With rVV10, we obtain for MgS3Si in R-3 a K_0 of 78 GPa.
With MACE-MPA-0 (machine-learned potential), we obtain for MnNiSrZn in R3m an elastic stiffness coefficient c44 of 12.75 GPa, a polycrystalline Poisson's ratio ν (Hill average) of 0.296, an aggregate compressional wave velocity V_P of 4.097 km/s, a polycrystalline shear wave velocity of 2.207 km/s and a Θ_D (elastic) of 262.4 K.